DFT results

crystal, system, theory, remark, result
amorphous In-Ga oxide (In:Ga = 3:1), "In atom (bonded to 6 O at 2.14 to 2.27 Å), defect-free, quenched sample 3", LAK on r2SCAN geometries, "such values missed their lab check, which had only other elements; a learned potential made the glass", QCC C_Q for In-115 -135 MHz
a-InGaZnO₄ obtained at a quenching rate of 270 K ps⁻¹, "In atom (bonded to 5 O; to 6 O without the defect; 3.53 Å from the defect) at interstitial H (charge -1; as a hydroxyl; nearest metals Zn at 2.6 Å, Zn at 2.7 Å, Zn at 2.8 Å, In at 2.9 Å and In at 3.3 Å)", r²SCAN, "such values missed their lab check, which had only other elements; a learned potential made the glass; metals trap two of the electrons, and in HSE06 such forms are almost never as stable as charge +1; includes a lasting rearrangement of the glass", QCC C_Q for In-115 -309 MHz; quadrupolar asymmetry parameter ηQ 0.22
amorphous In-Ga-Zn oxide (In:Ga:Zn = 3:1:1), "In atom (bonded to 6 O; 3.68 Å from the defect) at interstitial H (charge -1; as a hydroxyl; nearest metals In at 2.5 Å, In at 2.6 Å, In at 2.7 Å, Zn at 2.8 Å and In at 2.8 Å)", HSE06 on r2SCAN geometries, "such values missed their lab check, which had only other elements; a learned potential made the glass; metals trap two of the electrons, and in HSE06 such forms are almost never as stable as charge +1; includes a lasting rearrangement of the glass", QCC C_Q for In-115 100 MHz
amorphous indium gallium zinc oxide with an atomic ratio of In:Ga:Zn = 4:1:1, "In atom (bonded to 5 O; 3.49 Å from the defect) at an O vacancy holding one H (charge +1; as H on metal; the missing O was bonded to 2 In, 1 Ga and 1 Zn; nearest metals In at 2.1 Å, Ga at 2.1 Å, In at 2.2 Å, Zn at 2.4 Å and Zn at 3.4 Å)", LAK on r2SCAN geometries, "such values missed their lab check, which had only other elements; a learned potential made the glass", QCC C_Q for In-115 -188 MHz
amorphous In-Ga-Zn oxide (In:Ga:Zn = 5:1:6), "In atom (bonded to 5 O; 3.39 Å from the defect) at interstitial H (charge +1; as a hydroxyl; nearest metals Zn at 2.4 Å, Zn at 2.5 Å, In at 2.5 Å, Zn at 2.5 Å and Ga at 2.6 Å)", HSE06 on r2SCAN geometries, "such values missed their lab check, which had only other elements; a learned potential made the glass", QCC C_Q for In-115 -316 MHz
amorphous In2O3, "In atom (bonded to 5 O; 2.23 Å from the defect) at an O vacancy (charge 0; the missing O was bonded to 4 In; nearest metals In at 1.6 Å, In at 1.8 Å, In at 2.2 Å, In at 2.5 Å and In at 3.6 Å)", HSE06 on r2SCAN geometries, "such values missed their lab check, which had only other elements; a learned potential made the glass", QCC C_Q for In-115 -164 MHz
amorphous In-Ga-Zn oxide (In:Ga:Zn = 2:1:1), "In atom (bonded to 5 O and 1 H; to 6 O without the defect; 2.19 Å from the defect) at an O vacancy holding one H (charge +1; as H on metal; the missing O was bonded to 2 In and 2 Zn; nearest metals Zn at 2.0 Å, In at 2.2 Å, In at 2.2 Å, Zn at 2.5 Å and Zn at 3.5 Å)", r²SCAN, "such values missed their lab check, which had only other elements; a learned potential made the glass", QCC C_Q for In-115 -261 MHz; quadrupolar asymmetry parameter ηQ 0.63
amorphous indium gallium zinc oxide with an atomic ratio of In:Ga:Zn = 10:1:1, "In atom (bonded to 6 O; 2.59 Å from the defect) at an O vacancy holding one H (charge +1; as H on metal; the missing O was bonded to 4 In; nearest metals In at 2.1 Å, In at 2.2 Å, In at 2.3 Å, In at 2.6 Å and In at 3.5 Å)", HSE06 on r2SCAN geometries, "such values missed their lab check, which had only other elements; a learned potential made the glass", QCC C_Q for In-115 245 MHz
amorphous indium gallium zinc oxide with an atomic ratio of In:Ga:Zn = 5:1:3, "In atom (bonded to 5 O; 3.12 Å from the defect) at interstitial H (charge -1; as a hydroxyl; nearest metals Ga at 2.4 Å, Ga at 2.5 Å, In at 2.6 Å, Zn at 3.0 Å and In at 3.1 Å)", r²SCAN, "such values missed their lab check, which had only other elements; a learned potential made the glass; it may ionize in a larger cell; metals trap two of the electrons, and in HSE06 such forms are almost never as stable as charge +1; includes a lasting rearrangement of the glass", QCC C_Q for In-115 -230 MHz; quadrupolar asymmetry parameter ηQ 0.05
amorphous indium gallium zinc oxide with an atomic ratio of In:Ga:Zn = 2:1:3, "In atom (bonded to 5 O; 2.85 Å from the defect) at interstitial H (charge +1; as a hydroxyl; nearest metals Zn at 2.4 Å, Zn at 2.4 Å, In at 2.7 Å, In at 2.8 Å and In at 2.8 Å)", HSE06 on r2SCAN geometries, "such values missed their lab check, which had only other elements; a learned potential made the glass", QCC C_Q for In-115 -253 MHz
amorphous In-Ga-Zn oxide (In:Ga:Zn = 3:2:1), "In atom (bonded to 5 O at 2.06 to 2.30 Å), defect-free, quenched sample 1", r²SCAN, "such values missed their lab check, which had only other elements; a learned potential made the glass", QCC C_Q for In-115 -153 MHz; quadrupolar asymmetry parameter ηQ 0.82
a-InZnO (In:Zn = 1:3), "In atom (bonded to 4 O; to 5 O without the defect; 2.40 Å from the defect) at an O vacancy holding two H (charge 0; as two H on metals; the missing O was bonded to 2 In and 2 Zn; nearest metals Zn at 1.9 Å, Zn at 2.3 Å, In at 2.4 Å, In at 2.6 Å and Zn at 2.7 Å)", HSE06 on r2SCAN geometries, "such values missed their lab check, which had only other elements; a learned potential made the glass; includes a lasting rearrangement of the glass", QCC C_Q for In-115 -165 MHz